Simulation summary

| Crystal | Space group | System | Functional | Result | lab value |
|---|---|---|---|---|---|
| InGa2P3 | Cm | +1.5% uniaxial strain along [100] | PBEsol | hole conductivity effective mass (directional harmonic mean) 0.227 mₑ; total energy per atom referenced to zero strain 1.623 meV atom⁻¹; applied uniaxial stress (σ > 0 for tension) 1.668 GPa | - |
| cubic LaAlO3 | Pm-3m | - | PBE | unit-cell parameter a 3.819 Å; density ρ 6.374 g/cm3; average nearest-neighbor distance ⟨dNN⟩ 2.068 Å; smallest first-neighbour distance of aluminum 1.910 Å; first-shell Al bond distance (max.) 1.910 Å | a = 3.791 Å (cubic perovskite); LaAlO3 (pseudocubic perovskite, R-3c): density 6.51 g/cm³ (single crystal, 298 K) |
| D022 Ni3V | #139 | 8 GPa | revTPSS | computed VBM–CBM gap 0.0 eV | - |
| orthorhombic Ti3NbSi4 | #47 | - | LDA | density of states within about 0.2 eV of the Fermi energy 0.568 states/eV per atom | - |
| fcc cobalt | - | - | PBE | Debye characteristic temperature from elastic data 508.6 K | Debye temperature 410 K (cubic) |
| orthorhombic W2S3Te | #44 | -0.8% biaxial strain parallel to (010) | MACE-MPA-0+D3(BJ) (machine-learned potential) | atomic volume 19 A^3/atom | - |
| cubic Cr4NbTa | #216 | - | PBEsol | density of states within about 0.2 eV of the Fermi energy 1.029 states/eV per atom | - |
| layered perovskite Sr2RuO4 | I4/mmm | +3% biaxial strain in the (100) plane, other dimensions held | PET-OMat-S (machine-learned potential) | total energy per atom referenced to zero strain 20.61 meV atom⁻¹; mean in-plane stress (negative in compression) 7.255 GPa | - |